Simulation summary

Q: What does PBEsol on rescaled r2SCAN geometries give for N(i) diffusion in hexagonal MoP (space group #187) (remark: not checked against measurements)?
A: The migration barrier for diffusion within the (001) plane (without zero-point energy) is 2.06 eV and the migration barrier for diffusion within the (001) plane (with zero-point energy from r2SCAN) is 2.02 eV.

Task: estimate the RPBE on rescaled r2SCAN geometries result for O(i) diffusion in trigonal V2N (space group #162) (remark: not checked against measurements).
Answer: migration barrier for diffusion within the (001) plane (without zero-point energy) 1.46 eV and migration barrier for diffusion within the (001) plane (with zero-point energy from r2SCAN) 1.43 eV